crystal & symmetry & system & theory & result \\
\hline
tungsten molybdenum oxide W2MoO9 & Cmmm & +1% biaxial strain in the (001) plane & DFT (PBE) & longest center-to-vertex distance in the Mo coordination polyhedron 1.928 angstrom; εzz (z normal to the (001) plane) -0.117 % \\
Mo1 Se4 Te4 W3 & Pmm2 & +2% uniaxial strain along [001] & PBE+D3(BJ) & longest center-to-vertex distance in the Mo coordination polyhedron 2.731 angstrom; mean lateral strain ε_lat -0.389 % \\
ordered W0.5Mo0.5O3 & Imma & +0.5% biaxial strain in the (100) plane & r2SCAN meta-GGA & longest center-to-vertex distance in the Mo coordination polyhedron 1.906 angstrom; εzz (z normal to the (100) plane) -0.065 % \\